DFT results

crystal, symmetry, expt., theory, remark, ΔHf [eV atom⁻¹]
TiMoGeSi₃, C2, -, r2SCAN, -, -0.4
Ti₂W₂Ru, I4/mmm, -, mBEEF, -, -0.4
ordered ZnS₀.₂₅Se₀.₂₅Te₀.₅, Cm, -, LDA, -, -0.6
CaLa₂CuAl₃Ge₂, Amm2, -, r2SCAN, -, -0.6
CuSbTe, Pmn2₁, -, r2SCAN, -, 0.0
ordered RbSbS₀.₅Se₁.₅, P1, -, LDA, doubtful: it includes the strain energy of another functional's geometry, -0.7
ordered In₀.₅Al₁.₅Ru, P4/mmm, -, HSE06, -, -0.6
Hf₃S₂SeTe₃, R3, -, HSE06, doubtful: it includes the strain energy of another functional's geometry, -1.3
Y₂SbO₂, I4/mmm, -, PBEsol, -, -2.8
Y₂TeH₄, R-3m, -, RPA@r²SCAN, doubtful: it includes the strain energy of another functional's geometry, -0.9
CuAu-type CuInTe₂, -, CuInTe2 (I-42d): formation enthalpy = -107.1 kJ/mol, PBEsol, -, -0.2
HfPtZn₂, F-43m, -, PBEsol, -, -0.6
LiCuS, F-43m, -, HSE06, -, -0.9
BaGeP₂, I-42d, -, r2SCAN, -, -0.7
Sr2Ca2Pb2P2BiSb, Cm, -, rMS-RPBEl, -, -0.7
TiZn₂Si, P4/mmm, -, r²SCAN+D3(BJ)-ATM, -, -0.4